Calculated properties

(102) tetragonal Cu1 Mn1 S2 surface (space group I-42d, No. 122) | DFT (r2SCAN) | work function 5.7 eV
rhombohedral Be1 Co3 Si4 (space group R3, No. 146) | DFT (r2SCAN) | formation energy -0.2 eV/atom
trigonal As1 Ga5 K1 P5 Sn1 (space group P3m1, No. 156) | hybrid DFT (HSE06) | formation energy -0.5 eV/atom
tetragonal Hf2 N3 Y1 (space group I4/mmm, No. 139), spin-orbit: if heavy | Eliashberg theory (on r2SCAN's linear response, with PBEsol's spin-orbit correction) | coherence length without defects in r2SCAN, with any correction for spin-orbit coupling 120 nm | spread of the superconducting gap over the Fermi surface in r2SCAN, with any correction for spin-orbit coupling 32 % | product of λ and the phonons' mean square energy in r2SCAN, with any correction for spin-orbit coupling 942 meV²